Computed values

| Compound | Case | Theory | Remark | Lu 4d BE shift referenced to the lutetium-on-hafnium defect with charge -1 [eV] |
|---|---|---|---|---|
| monoclinic hafnium(IV) oxide | Lu–Sn defect pair (Lu_Hf–Sn_Hf), charge -1, atom: Lu with 7 O at 2.15 to 2.35 Å, part of the defect | PBEsol ΔSCF on r²SCAN geometries | such values missed their lab check, which had only other elements | 0.07 |